Task: estimate the hybrid DFT (HSE06) result for monoclinic KSr2Si3ON5 (space group P2_1/c).
Answer: calculated smallest direct gap 3.76 eV

In the lab, Zn (hcp, P63/mmc) shows a bulk modulus of 59.8 GPa.
Task: estimate the DFT (r2SCAN) result for Zn (space group P63/mmc).
Answer: bulk modulus 69 GPa